First-principles data

With PBEsol, we obtain for the band of the Si-O stretch of OH bonded to Hf and Si (mixed with the torsion of OH bonded to Si; 2 modes per cell) at the reacting site before the step Hf-O-H* + Hf(NMe2)4 → Hf-O-Hf(NMe2)3* + HNMe2 (earlier: HfCl4 binds at O-H and loses Cl as HCl, then H2O replaces the grafted group's Cl with OH, releasing HCl (three times)) on α-cristobalite SiO2(101) with 4.9 single silanols per nm² (1.6 nm² cell) a mean bond distance of the stretching bonds of 1.679 Å.